[r²SCAN] Li2CdMn4N4 (Pmm2): density = 4.83 g/cm³, formation energy with respect to competing phases = 174 meV/atom, cohesive energy (E_coh) = 3.68 eV atom⁻¹, D(E_F) = 0.09 per eV per atom